Computed values

* rutile-type SiO2: PBEsol polycrystalline shear modulus in the Voigt-Reuss-Hill approximation 207.5 GPa, VRH Young's modulus 502.2 GPa, C11 409.0 GPa, C12 211.8 GPa, C13 177.2 GPa [experimental value: shear modulus = 220 GPa (stishovite, 298 K, Voigt-Reuss-Hill average), Young's modulus = 536.16 GPa (stishovite, 298 K, isotropic aggregate average from single-crystal elastic constants), C11 = 466 GPa (stishovite, Brillouin scattering), C12 = 211 GPa (stishovite (rutile structure), 298 K), C13 = 203 GPa (stishovite (rutile structure), 298 K)]
* La2FeAl8 in #123: MACE-MPA-0 (machine-learned potential) polycrystalline shear modulus in the Voigt-Reuss-Hill approximation 59.08 GPa, VRH Young's modulus 139.8 GPa, C11 148.1 GPa, C12 35.40 GPa, C13 35.50 GPa, C33 153.1 GPa
* ilmenite-type MgTiO3: SevenNet-0 (machine-learned potential) polycrystalline shear modulus in the Voigt-Reuss-Hill approximation 74.98 GPa, VRH Young's modulus 194.4 GPa, C11 285.4 GPa, C12 130.0 GPa, C13 90.86 GPa, C33 246.9 GPa
* YSc6GaN8 in C2/m: PET-OMat-S (machine-learned potential) polycrystalline shear modulus in the Voigt-Reuss-Hill approximation 130.1 GPa, VRH Young's modulus 316.1 GPa
* ordered Hf0.5Zr0.5 in #187: SevenNet-l3i5 (machine-learned potential) polycrystalline shear modulus in the Voigt-Reuss-Hill approximation 23.35 GPa, VRH Young's modulus 64.88 GPa, ΔE relative to the CuPt-type structure -12.95 meV per atom, Poisson's ratio (Voigt–Reuss–Hill average) 0.390, polycrystalline longitudinal sound velocity 3.644 km/s, aggregate shear-wave velocity V_S 1.549 km/s
* NaAg4Br5 in #12: GFN1-xTB (tight binding) polycrystalline shear modulus in the Voigt-Reuss-Hill approximation 10.09 GPa, VRH Young's modulus 28.16 GPa
* Ba3Bi2O6 in I4/mmm, on the lattice of Ba3In2O6: MACE-MPA-0 (machine-learned potential) polycrystalline shear modulus in the Voigt-Reuss-Hill approximation 45.89 GPa, VRH Young's modulus 119.8 GPa, C11 267.0 GPa, C12 38.45 GPa, C13 64.85 GPa, C33 113.1 GPa
* BaPbZr2O6 in #25: LDA polycrystalline shear modulus in the Voigt-Reuss-Hill approximation 76.37 GPa, VRH Young's modulus 197.0 GPa
* RuPdSi4 in #123: PET-OMat-S (machine-learned potential) polycrystalline shear modulus in the Voigt-Reuss-Hill approximation 17.74 GPa, VRH Young's modulus 51.16 GPa, C11 178.1 GPa, C12 120.8 GPa, C13 140.5 GPa, C33 163.5 GPa
* PbSnSSe in #160: PBE polycrystalline shear modulus in the Voigt-Reuss-Hill approximation 23.77 GPa, VRH Young's modulus 59.87 GPa, C11 81.07 GPa, C12 24.65 GPa, C13 28.43 GPa, C33 53.60 GPa
* CaMg2AsBi in #156: PET-OMat-S+D3(BJ) (machine-learned potential) polycrystalline shear modulus in the Voigt-Reuss-Hill approximation 28.51 GPa, VRH Young's modulus 70.71 GPa, C11 84.34 GPa, C12 31.21 GPa, C13 27.49 GPa, C33 69.70 GPa
* Nb4VC2N3 in P-6m2: MACE-MPA-0 (machine-learned potential) polycrystalline shear modulus in the Voigt-Reuss-Hill approximation 139.7 GPa, VRH Young's modulus 370.6 GPa, C11 562.9 GPa, C12 245.6 GPa, C13 232.8 GPa, C33 664.5 GPa
* HfWO4 in #7: SevenNet-l3i5 (machine-learned potential) polycrystalline shear modulus in the Voigt-Reuss-Hill approximation 70.67 GPa, VRH Young's modulus 190.9 GPa, Poisson's ratio (Voigt–Reuss–Hill average) 0.351, polycrystalline longitudinal sound velocity 5.534 km/s, aggregate shear-wave velocity V_S 2.652 km/s, Θ_D (elastic) 390.6 K
* ordered In0.5Ga0.5S in #186: SevenNet-l3i5+D3(BJ) (machine-learned potential) polycrystalline shear modulus in the Voigt-Reuss-Hill approximation 13.65 GPa, VRH Young's modulus 36.53 GPa, C11 79.63 GPa, C12 38.30 GPa, C13 17.16 GPa, C33 51.36 GPa
* In4As3P in P-43m: GFN1-xTB (tight binding) polycrystalline shear modulus in the Voigt-Reuss-Hill approximation 15.91 GPa, VRH Young's modulus 43.59 GPa, C11 70.65 GPa, C12 48.75 GPa, C44 20.43 GPa, Poisson's ratio (Voigt–Reuss–Hill average) 0.370
* Zr3GeO8 in R-3m: SevenNet-0 (machine-learned potential) polycrystalline shear modulus in the Voigt-Reuss-Hill approximation 79.80 GPa, VRH Young's modulus 212.5 GPa, C11 311.7 GPa, C12 150.3 GPa, C13 172.4 GPa, C33 279.7 GPa